DFT results

Within r2SCAN+rVV10, K2P4S11 (C2) is found to have a mean atomic volume of 24 A^3/atom.
Within r2SCAN+U, Cs2CrF4 (Cmce) (remark: the magnetic order is undecided) is found to have a maximum local magnetic moment of 3.09 Bohr magnetons, a saturation magnetisation μ_0M_s of 0.33 T and a FM stabilisation energy against the most favourable competing order of 0.0 meV per magnetic atom.
Within r²SCAN, MnNiS2 (R3m) is found to have a maximum local magnetic moment of 3.94 Bohr magnetons, a saturation magnetisation μ_0M_s of 0.48 T, a magnitude of the spin polarisation P at the Fermi energy of 70 % and a FM stabilisation energy against the most favourable competing order of 15 meV per magnetic atom.
Within r²SCAN, stannite copper cadmium tin selenide is found to have a net magnetic moment μ of 0.0 Bohr magnetons per atom.
Within r²SCAN, Zr5ZnSb3 (P63/mcm) is found to have a ΔHf of -0.8 eV/atom.
Within HSE06, BaO5PdY2 (P4/mbm) is found to have a theoretical electronic band gap of 3.9 eV.
Be3H7Rb (C2) was studied in r²SCAN, where its net magnetic moment μ equals 0.0 Bohr magnetons per atom.
Within r²SCAN, KS2Zr (P-3m1) is found to have a density of 3.54 g/cm^3, an energy relative to competing phases of 40 meV/atom, an atomisation energy per atom of 4.83 eV/atom and a density of states at the Fermi level of 0.48 per eV per atom.
Within GGA-PBE, BaMn2Sb2 (I4/mmm) is found to have a net magnetic moment μ of 0.0 Bohr magnetons per atom.
CsPdTl (P4/nmm) was studied in r²SCAN, where its density equals 7.03 g/cm^3, its atomisation energy per atom equals 2.49 eV/atom and its density of states at the Fermi level equals 0.231 per eV per atom.
Cs10Cu2Te2Se5 (Cm) was studied in GGA-PBE, where its net magnetic moment μ equals 0.0 Bohr magnetons per atom.
Ca2I6Pb (P-3m1) was studied in r2SCAN+rVV10, where its net magnetic moment μ equals 0.0 Bohr magnetons per atom.
Within r²SCAN, CoRe (Pmma) is found to have a ΔHf of 0.0 eV/atom.
Within r²SCAN, AsLaS (P4/nmm) is found to have a theoretical electronic band gap of 0.0 eV.
Within r2SCAN+U, Ba2NbMoO6 (P42/mmc) is found to have a mean atomic volume of 14 A^3/atom.
Within r²SCAN, KNaPd2H6 (Fm-3m) is found to have a net magnetic moment μ of 0.0 Bohr magnetons per atom.
Ni5F12 (P312) was studied in r2SCAN+U, where its ΔHf equals -2.1 eV/atom.
Within r2SCAN+rVV10, BeNaP (P4/nmm) is found to have a theoretical electronic band gap of 1.9 eV.
Within r2SCAN+U+rVV10, AsCl5Mn4 (C2/m) is found to have a density of 3.60 g/cm^3 and an energy relative to competing phases of 23 meV/atom.
CdF2OPb (P3m1) was studied in HSE06, where its theoretical smallest direct gap equals 3.39 eV.
Within GGA-PBEsol, B4Mg3O9 (C2/c) (compare: mixture) is found to have a band gap calculated with the PBEsol functional of 5.05 eV.
Ag2Fe3O2F7 (P4/mmm) was studied in r2SCAN+U, where its density equals 5.07 g/cm^3.
Within vdW-DF-cx, O3PtZn (R-3) is found to have a density of 9.44 g/cm^3.
CsLiPtSe3 (P21/m) (gap: HSE06, wavelength: 589, thickness: 500) was studied in PBE with spin-orbit coupling, by independent particles and with the shift to HSE06's gap, where absorption reaches 1 per μm (remark: by direct transitions alone, 0.31 eV above the indirect gap), where its threshold energy hν for an absorption coefficient of 1 per μm including the spin-orbit interaction equals 1.55 eV.
Within r2SCAN+rVV10, AsKO6Te (P312) is found to have a rigidity modulus of 37 GPa and a modulus of elasticity in tension of 94 GPa.
B7F3O9 (C2) was studied in GGA-PBE, where its mean atomic volume equals 28 A^3/atom.
Within r²SCAN, HfZr2NbAl3 (P-6m2) is found to have a net magnetic moment μ of 0.0 Bohr magnetons per atom.
Cl10Mn7S2 (P2/m) was studied in r2SCAN+U+rVV10, where its mean atomic volume equals 22 A^3/atom.
Pb2Pd2Sr (I4/mmm) was studied in r²SCAN, where its ΔHf equals -0.5 eV/atom.
Within HSE06, ordered GaSe0.25S0.75 (P3m1) is found to have a theoretical smallest direct gap of 2.46 eV.
Experiment gives Mn3O4 (I41/amd) a saturation moment per atom of 0.267 μB (in a field of 10 kOe). Mn3O4 (I41/a) was studied in GGA-PBE, where its net magnetic moment μ equals 0.4 Bohr magnetons per atom.
Within r2SCAN+U, CrFO4S (C2/c) is found to have a mean atomic volume of 11 A^3/atom.